| compound | symmetry | system | functional | remark | result |
|---|---|---|---|---|---|
| orthorhombic Ti3MoSi4 | Pmmm, #47 | neutral Mo antisite on the Ti site (Mo_Ti) (site 3 of 3), biaxial ε∥ = -1.5%, (010) plane in the ordered lattice's basis, cell size 32 atoms | PBEsol | - | DOS within ~0.4 eV of EF 0.631 states/eV per atom |
| tetragonal RuFe2Ni | P4/mmm, #123 | - | PBEsol | doubtful: the average over energy may be far from the value at the Fermi level itself, and can even change the other way | DOS within ~0.4 eV of EF 1.318 states/eV per atom; spin polarisation near the Fermi level -8.13 % |
| trigonal ordered TlAlPSb0.75As0.25 | P3m1, #156 | - | r2SCAN | - | DOS within ~0.4 eV of EF 0.126 states/eV per atom |
| cubic Li2AgAl | F-43m, #216 | - | r2SCAN | - | DOS within ~0.4 eV of EF 0.314 states/eV per atom |
| TaWTe2S2 | - | freestanding sheet | LDA+SOC | - | DOS within ~0.4 eV of EF 0.515 states/eV per atom |
| monoclinic SrCa2Cu3O6 | P2/m, #10 | substitutional N on the O site (N_O) (site 1 of 2), 1 out of 12 | PBEsol | - | DOS within ~0.4 eV of EF 0.330 states/eV per atom |
| cubic Li2AuCd | Fm-3m, #225 | - | PBEsol | - | DOS within ~0.4 eV of EF 0.292 states/eV per atom |
| SnC2Si5 | Cm | - | PBEsol | - | DOS within ~0.4 eV of EF 0.241 states/eV per atom; maximum zone-centre phonon frequency ω_max of the modelled cell 835.8 cm^-1 |
| antiperovskite Sc3AlC | - | neutral Al antisite on the C site (Al_C), supercell size: 40 atoms | vdW-DF-C09 | - | DOS within ~0.4 eV of EF 0.507 states/eV per atom |
| hexagonal WTiTe4 | P-6m2, #187 | substitutional Bi on the Te site (Bi_Te) (next to 3 Ti), 25% Bi substitution | r2SCAN | doubtful: the average over energy may be far from the value at the Fermi level itself, and can even change the other way | DOS within ~0.4 eV of EF 0.345 states/eV per atom |
| Ti3V2Si3 | P63/mcm | - | PBE | - | DOS within ~0.4 eV of EF 0.657 states/eV per atom |
| TiTaC2 | R-3m | Nb substituting for Ta, 1 in 7 | PBEsol | - | DOS within ~0.4 eV of EF 0.292 states/eV per atom |
| Nb3B2 | P4/mbm | P substituting for B, 1 in 12 | revTPSS | - | DOS within ~0.4 eV of EF 0.300 states/eV per atom |
| monoclinic ordered CuHf0.5Zr1.5 | Cm, #8 | - | PBEsol | - | DOS within ~0.4 eV of EF 1.001 states/eV per atom; enthalpy of mixing ΔH_mix from the C2/m end members CuZr2 and CuHf2 2.950 meV per atom |
| tetragonal Fe2PdNi | P4/mmm, #123 | - | r2SCAN | - | DOS within ~0.4 eV of EF 0.588 states/eV per atom; spin polarisation near the Fermi level -55.64 %; maximum local spin moment 3.018 μB |
| cubic spinel AgIn5S8 | F-43m, #216 | substitutional Zn on the In site (Zn_In) (6-fold site), 10% Zn substitution | PBEsol | - | DOS within ~0.4 eV of EF 0.193 states/eV per atom |
| tetragonal W2Cr2CN | P4mm, #99 | - | PBE | - | DOS within ~0.4 eV of EF 0.470 states/eV per atom |
| orthorhombic HfZrN | Pmn2_1, #31 | substitutional Nb on the Zr site (Nb_Zr), 1 out of 8 | r2SCAN+SOC | - | DOS within ~0.4 eV of EF 0.400 states/eV per atom |
| B2 Mo0.5W0.5 | - | - | SCAN | - | DOS within ~0.4 eV of EF 0.475 states/eV per atom; orientationally averaged unscreened plasma frequency 7.524 eV; ρ0λ averaged over transport directions 7.112 10⁻¹⁶ Ω m²; mixing energy relative to Mo and W in the Im-3m structure -2.242 meV per atom |
| trigonal SnGeSi | P-3m1, #164 | - | LDA | doubtful | DOS within ~0.4 eV of EF 0.069 states/eV per atom |
| Ti5Al2C3 | R-3m | Pb substituting for Al, 16.7% Pb | PBEsol | - | DOS within ~0.4 eV of EF 0.340 states/eV per atom |
| tetragonal Mn3Fe3Co2 | P-4m2, #115 | - | LDA | - | DOS within ~0.4 eV of EF 1.357 states/eV per atom; spin polarisation near the Fermi level 21.79 %; maximum local spin moment 2.369 μB |
| Nb5C2N3 | P-6m2 | neutral N-on-C antisite, 40-atom cell | PBEsol | - | DOS within ~0.4 eV of EF 0.396 states/eV per atom |
| trigonal InGa2Bi3 | P3m1, #156 | - | PBE | doubtful | DOS within ~0.4 eV of EF 0.150 states/eV per atom |
| tetragonal TaTeF2 | P4/mmm, #123 | neutral Ta vacancy defect (Vac_Ta), supercell size: 32 atoms | PBEsol | - | DOS within ~0.4 eV of EF 0.459 states/eV per atom |
| fluorite-type nickel disilicide | - | substitutional Au on the Ni site (Au_Ni), 1 out of 8 | SCAN | - | DOS within ~0.4 eV of EF 0.301 states/eV per atom |
| NaCl-type lutetium monosulfide | - | - | WC | - | DOS within ~0.4 eV of EF 0.398 states/eV per atom |
| vacancy-ordered double perovskite cesium hexachlorotungstate(IV) | - | substitutional O on the Cl site (O_Cl), 1 out of 24 | PBEsol | doubtful | DOS within ~0.4 eV of EF 0.679 states/eV per atom |
| TiRu2IrO8 | Cmm2 | neutral Ru vacancy (site 1 of 2), 24-atom cell | PBEsol | - | DOS within ~0.4 eV of EF 0.604 states/eV per atom |
| hexagonal NbWTe4 | P-6m2, #187 | - | r2SCAN+rVV10 | doubtful | DOS within ~0.4 eV of EF 0.441 states/eV per atom |
| monoclinic ordered Zr0.2Ti0.8N | C2/m, #12 | - | PBEsol | - | DOS within ~0.4 eV of EF 0.403 states/eV per atom |
| ScTi2N3 | Immm | - | BLYP | - | DOS within ~0.4 eV of EF 0.365 states/eV per atom |